Calculated properties

Within LAK on r2SCAN geometries, a Ga atom (bonded to 4 O; 2.45 Å from the defect) at interstitial H (charge -1; as a hydroxyl; nearest metals Ga at 2.4 Å, Ga at 2.5 Å, Zn at 2.5 Å, Ga at 2.8 Å and In at 2.8 Å) in amorphous InGaZnO4 (cooled at 3 K/ps) (remark: such values missed their lab check; a learned potential made the glass; the structure isn't a minimum in HSE06; metals trap two of the electrons, and in HSE06 such forms are almost never as stable as charge +1; includes a lasting rearrangement of the glass; the sign means little, as η is near 1) is found to have a ⁷¹Ga C_Q of 25.1 MHz.